First-principles data

Compound; System; Method; Remark; Result
aqueous acid–base equilibrium [Pd(OH)4(H2O)2] ⇌ H⁺ + [Pd(OH)5(H2O)]⁻; -; ωB97M-V/SMD//B3LYP-D4 with 12 explicit outer waters plus a DLPNO-CCSD(T) correction found without them; "the same calculation in ωB97M-V/SMD missed its lab check; the method's mean absolute error on like measurements is 1.9 log units"; pK_a at 25 °C 6.1
dissociation of aqueous [MoO2(OH)2(H2O)] into [MoO3(OH)]⁻, H⁺ and H2O; -; ωB97M-V/C-PCM//B3LYP-D4 with no outer waters and a literature proton hydration energy; the same calculation in ωB97M-V/SMD missed its lab check; pK_a at 25 °C -1.4
acid–base equilibrium [Ga(HO2)(H2O)5]²⁺ ⇌ H⁺ + [Ga(HO2)(OH)(H2O)4]⁺ in aqueous medium; ligand, in any protonation state: peroxide; PBE0-D3(BJ)/SMD//B3LYP-D4 with no outer waters and a literature proton hydration energy; "the same calculation in ωB97M-V/SMD missed its lab check; the method's mean absolute error on like measurements is 4.1 log units"; pK_a at 25 °C 0.6
aqueous deprotonation reaction [PdCl(H2O)3]⁺ → [PdCl(OH)(H2O)2] + H⁺; -; r2SCAN-D4/SMD//B3LYP-D4 with 12 explicit outer waters; "the same calculation in ωB97M-V/SMD missed its lab check; the method's mean absolute error on like measurements is 2.6 log units"; pK_a at 25 °C 1.9
aqueous acid–base equilibrium [Ta(C6H4O2)(OH)3(H2O)] ⇌ H⁺ + [TaO(C6H4O2)(OH)2(H2O)]⁻; ligand, in any protonation state: catecholate; ωB97M-V/SMD//B3LYP-D4 with 12 explicit outer waters plus a DLPNO-CCSD(T) correction found without them; "the same calculation in ωB97M-V/SMD missed its lab check; the method's mean absolute error on like measurements is 1.9 log units"; pK_a at 25 °C 1.6
the aqueous equilibrium [VO3(OH)]²⁻ ⇌ [VO4]³⁻ + H⁺; -; PBE0-D3(BJ)/SMD//B3LYP-D4 with no outer waters and a literature proton hydration energy; "the same calculation in ωB97M-V/SMD missed its lab check; the method's mean absolute error on like measurements is 4.1 log units"; pK_a at 25 °C 26.4
acid–base equilibrium [Al(C2H3O2)(H2O)5]²⁺ ⇌ H⁺ + [Al(C2H3O2)(OH)(H2O)4]⁺ in aqueous medium; ligand, in any protonation state: acetate; ωB97M-V/C-PCM//B3LYP-D4 with no outer waters and a literature proton hydration energy; the same calculation in ωB97M-V/SMD missed its lab check; pK_a at 25 °C -4.2
the aqueous equilibrium [Ru(NH2OH)2(H2O)4]³⁺ ⇌ [Ru(NH2OH)2(OH)(H2O)3]²⁺ + H⁺; ligand, in any protonation state: hydroxylamine; ωB97M-V/SMD//B3LYP-D4 with 12 explicit outer waters; "this method missed its lab check; the method's mean absolute error on like measurements is 1.6 log units"; "pK_a at 25 °C 2.0; standard reaction free energy ΔG° at 25 °C 11.6 kJ/mol"
the aqueous equilibrium [Hg(NH3)(H2O)5]²⁺ ⇌ [Hg(NH3)(OH)(H2O)2]⁺ + 2 H2O + H⁺; -; ωB97M-V/SMD//B3LYP-D4 with no outer waters and a literature proton hydration energy; "this method missed its lab check; the method's mean absolute error on like measurements is 4.1 log units"; "pK_a at 25 °C -4.1; standard reaction free energy ΔG° at 25 °C -23.2 kJ/mol"
acid–base equilibrium [Y(HO2)(H2O)6]²⁺ ⇌ H⁺ + [Y(HO2)(OH)(H2O)5]⁺ in aqueous medium; ligand, in any protonation state: peroxide; PBE0-D3(BJ)/SMD//B3LYP-D4 with no outer waters and a literature proton hydration energy; "the same calculation in ωB97M-V/SMD missed its lab check; the method's mean absolute error on like measurements is 4.1 log units"; pK_a at 25 °C 11.0
[In(NH3)(H2O)5]³⁺(aq) ⇌ [In(NH3)(OH)(H2O)4]²⁺(aq) + H⁺(aq); -; r2SCAN-D4/SMD//B3LYP-D4 with no outer waters and a literature proton hydration energy; "the same calculation in ωB97M-V/SMD missed its lab check; the method's mean absolute error on like measurements is 4.0 log units"; pK_a at 25 °C 0.2
the aqueous equilibrium [Pb(HO2)(H2O)4]⁺ ⇌ [Pb(HO2)(OH)(H2O)2] + H2O + H⁺; ligand, in any protonation state: peroxide; PBE0-D3(BJ)/SMD//B3LYP-D4 with no outer waters and a literature proton hydration energy; "the same calculation in ωB97M-V/SMD missed its lab check; the method's mean absolute error on like measurements is 4.1 log units"; pK_a at 25 °C 8.3
aqueous equilibrium [Cu(C2H5O7P2)(H2O)4]⁻ ⇌ [Cu(C2H5O7P2)(OH)(H2O)2]²⁻ + H2O + H⁺; ligand, in any protonation state: 1-hydroxyethane-1,1-diphosphonate; PBE0-D3(BJ)/SMD//B3LYP-D4 with no outer waters and a literature proton hydration energy; "the same calculation in ωB97M-V/SMD missed its lab check; the method's mean absolute error on like measurements is 4.1 log units"; pK_a at 25 °C 6.8
the aqueous equilibrium [Al(C6H5O2)(H2O)4]²⁺ ⇌ [Al(C6H4O2)(H2O)4]⁺ + H⁺; ligand, in any protonation state: catecholate; ωB97M-V/SMD//B3LYP-D4 with 12 explicit outer waters; "this method missed its lab check; the method's mean absolute error on like measurements is 1.6 log units"; "pK_a at 25 °C 0.5; standard reaction free energy ΔG° at 25 °C 2.9 kJ/mol"
formation of neutral [Cu(OH)2(H2O)3] plus H2O and H⁺ from the [Cu(OH)(H2O)5]⁺ cation in water; -; ωB97M-V/C-PCM//B3LYP-D4 with no outer waters and a literature proton hydration energy; the same calculation in ωB97M-V/SMD missed its lab check; pK_a at 25 °C 7.8
dissociation of aqueous [InF3(H2O)4] into [InF3(OH)(H2O)2]⁻, H⁺ and H2O; -; ωB97M-V/SMD//B3LYP-D4 with no outer waters and a literature proton hydration energy; "this method missed its lab check; the method's mean absolute error on like measurements is 4.1 log units"; "pK_a at 25 °C 2.9; standard reaction free energy ΔG° at 25 °C 16.4 kJ/mol"
solution-phase equilibrium [SeO3(OH)]⁻ ⇄ [SeO4]²⁻ + H⁺ (solvent: water); -; LC-ωPBE-D3(BJ)/SMD//B3LYP-D4 with no outer waters and a literature proton hydration energy; "the same calculation in ωB97M-V/SMD missed its lab check; the method's mean absolute error on like measurements is 4.1 log units"; pK_a at 25 °C 5.8
the aqueous equilibrium [Cd(OH)(H2O)5]⁺ ⇌ [Cd(OH)2(H2O)3] + H2O + H⁺; -; PBE0-D3(BJ)/SMD//B3LYP-D4 with no outer waters and a literature proton hydration energy; "the same calculation in ωB97M-V/SMD missed its lab check; the method's mean absolute error on like measurements is 4.1 log units"; pK_a at 25 °C 11.0
acid–base equilibrium [Ru(NH2OH)(H2O)5]²⁺ ⇌ H⁺ + [Ru(NH2OH)(OH)(H2O)4]⁺ in aqueous medium; ligand, in any protonation state: hydroxylamine; LC-ωPBE-D3(BJ)/SMD//B3LYP-D4 with no outer waters and a literature proton hydration energy; "the same calculation in ωB97M-V/SMD missed its lab check; the method's mean absolute error on like measurements is 4.1 log units"; pK_a at 25 °C 8.9
acid–base equilibrium [TiO(C2H5NO2)(H2O)4]²⁺ ⇌ H⁺ + [Ti(C2H5NO2)(OH)3(H2O)2]⁺ in aqueous medium; ligand, in any protonation state: glycinate; ωB97M-V/SMD//B3LYP-D4 with 12 explicit outer waters plus a DLPNO-CCSD(T) correction found without them; "the same calculation in ωB97M-V/SMD missed its lab check; the method's mean absolute error on like measurements is 1.9 log units"; pK_a at 25 °C 11.7
aqueous deprotonation reaction [Cr(HO2)2(H2O)4]⁺ → [Cr(HO2)2(OH)(H2O)3] + H⁺; ligand, in any protonation state: peroxide; ωB97M-V/C-PCM//B3LYP-D4 with no outer waters and a literature proton hydration energy; the same calculation in ωB97M-V/SMD missed its lab check; pK_a at 25 °C 2.0
the aqueous equilibrium [Pb(OH)(H2O)4]⁺ ⇌ [Pb(OH)2(H2O)2] + H2O + H⁺; -; DLPNO-CCSD(T)/CBS//B3LYP-D4 plus ωB97M-V/SMD solvation with no outer waters and a literature proton hydration energy; "the same calculation in ωB97M-V/SMD missed its lab check; the method's mean absolute error on like measurements is 4.4 log units"; pK_a at 25 °C 8.5
aqueous deprotonation reaction [VO2(H3PO4)(H2O)3]⁺ → [VO2(H2PO4)(H2O)3] + H⁺; ligand, in any protonation state: phosphate; r2SCAN-D4/SMD//B3LYP-D4 with 12 explicit outer waters; "the same calculation in ωB97M-V/SMD missed its lab check; the method's mean absolute error on like measurements is 2.6 log units; a species often fell apart among outer waters"; pK_a at 25 °C -3.8
the aqueous equilibrium [Zn(H2PO4)(H2O)5]⁺ ⇌ [Zn(HPO4)(H2O)5] + H⁺; ligand, in any protonation state: phosphate; LC-ωPBE-D3(BJ)/SMD//B3LYP-D4 with no outer waters and a literature proton hydration energy; "the same calculation in ωB97M-V/SMD missed its lab check; the method's mean absolute error on like measurements is 4.1 log units"; pK_a at 25 °C 5.6
formation of neutral [In(C4H4O6)(OH)(H2O)2] plus H2O and H⁺ from the [In(C4H4O6)(H2O)4]⁺ cation in water; ligand, in any protonation state: L-tartrate; ωB97M-V/SMD//B3LYP-D4 with no outer waters and a literature proton hydration energy; "this method missed its lab check; the method's mean absolute error on like measurements is 4.1 log units"; "pK_a at 25 °C -0.9; standard reaction free energy ΔG° at 25 °C -5.1 kJ/mol"
the aqueous equilibrium [TaO(OH)4(H2O)]⁻ ⇌ [TaO(OH)5]²⁻ + H⁺; -; DLPNO-CCSD(T)/CBS//B3LYP-D4 plus ωB97M-V/SMD solvation with no outer waters and a literature proton hydration energy; "the same calculation in ωB97M-V/SMD missed its lab check; the method's mean absolute error on like measurements is 4.4 log units"; pK_a at 25 °C 15.9
[In(C3H4N2)(H2O)5]³⁺(aq) ⇌ [In(C3H4N2)(OH)(H2O)4]²⁺(aq) + H⁺(aq); ligand, in any protonation state: imidazole; r2SCAN-D4/SMD//B3LYP-D4 with no outer waters and a literature proton hydration energy; "the same calculation in ωB97M-V/SMD missed its lab check; the method's mean absolute error on like measurements is 4.0 log units"; pK_a at 25 °C 0.1
aqueous deprotonation reaction [V(OH)2(H2O)4]⁺ → [V(OH)3(H2O)3] + H⁺; -; r2SCAN-D4/SMD//B3LYP-D4 with 12 explicit outer waters; "the same calculation in ωB97M-V/SMD missed its lab check; the method's mean absolute error on like measurements is 2.6 log units"; pK_a at 25 °C 4.4
aqueous acid–base equilibrium [Si(H3SiO4)2(OH)2] ⇌ H⁺ + [Si(H2SiO4)(H3SiO4)(OH)2]⁻; ligand, in any protonation state: silicate; ωB97M-V/SMD//B3LYP-D4 with no outer waters and a literature proton hydration energy; "this method missed its lab check; the method's mean absolute error on like measurements is 4.1 log units"; "pK_a at 25 °C 6.3; standard reaction free energy ΔG° at 25 °C 36.0 kJ/mol"
acid–base equilibrium [In(OH)(H2O)5]²⁺ ⇌ H⁺ + [In(OH)2(H2O)4]⁺ in aqueous medium; -; ωB97M-V/SMD//B3LYP-D4 with no outer waters and a literature proton hydration energy; "this method missed its lab check; the method's mean absolute error on like measurements is 4.1 log units"; "pK_a at 25 °C 0.7; standard reaction free energy ΔG° at 25 °C 4.1 kJ/mol"
aqueous deprotonation reaction [Fe(C3H2O4)(H2O)4]⁺ → [Fe(C3H2O4)(OH)(H2O)3] + H⁺; ligand, in any protonation state: malonate; ωB97M-V/C-PCM//B3LYP-D4 with no outer waters and a literature proton hydration energy; the same calculation in ωB97M-V/SMD missed its lab check; pK_a at 25 °C -2.7
the aqueous equilibrium [HfCl3(OH)(H2O)2] ⇌ [HfCl3(OH)2(H2O)]⁻ + H⁺; -; PBE0-D3(BJ)/SMD//B3LYP-D4 with no outer waters and a literature proton hydration energy; "the same calculation in ωB97M-V/SMD missed its lab check; the method's mean absolute error on like measurements is 4.1 log units"; pK_a at 25 °C 2.2